First-principles data

Compound, System, Method, Remark, Share of O in the valence band edge, Share of Ti in the conduction band edge
perovskite-structured SrTiO3 with 1 vacancy on the Sr sublattice and 1 on the O sublattice per 4 f.u., "lowest-energy configuration found, zero stress, space group P1", r2SCAN+rVV10, not checked against measurements, 0.97, 0.94